compound & symmetry & theory & remark & elongation of the equilibrium shape & flatness of the equilibrium shape & share of the equilibrium shape on its main form of face [%] & mean surface energy of the equilibrium shape [J/m²] & formation energy of a 5 nm particle [eV per atom] & sphericity of the equilibrium shape \\
\hline
In₃Sr₉O₂ & P3̄m1, No. 164 & DFT-r2SCAN & with most of the surface rearranged & 1.07 & 1 & 37 & 0.56 & -0.976 & 0.96 \\
BaGa2Se2S2 & Cccm & r2SCAN+rVV10 & - & 1.7 & 1.075 & 49 & 0.46 & -1.225 & 0.88 \\